Simulation summary

With r2SCAN ΔSCF on r2SCAN+rVV10 geometries, we obtain for a surface Ga atom (bonded to 5 O, and to N of the adsorbate; 1.6 Å below the adsorbate-free surface's top heavy atom) beside the adsorbed product of the step O-H* + ZrCp(NMe2)3 → O-Zr(C5H5)(NMe2)2* + HNMe2 on hydroxyl-covered β-Ga$_2$O$_3$(010) slab with 5.8 terminal and 5.8 bridging OH per nm² of surface (coverage 0.73 per nm²) (remark: its lab check passed, but had no case like this; the product may have lower forms) a core-level Ga 2p3/2 binding-energy shift (relative to the substrate's own line) of -0.26 eV, an initial-state part of the Ga 2p3/2 shift (relative to the substrate's own line) of -0.16 eV and a final-state (screening) part of the Ga 2p3/2 shift (relative to the substrate's own line) of -0.10 eV.
Calculations on a surface Ga atom (bonded to 3 As, and to C of the adsorbate; 0.1 Å below the adsorbate-free surface's top heavy atom) beside the adsorbed product of the step AlMe3 → AlMe2* + Me* on bare GaAs(110) (coverage 0.74 per nm²) with HSE06 ΔSCF on r2SCAN+rVV10 geometries (remark: its lab check passed, but had no case like this; the product may have lower forms) yield a core-level Ga 2p3/2 binding-energy shift (relative to the substrate's own line) of -0.34 eV.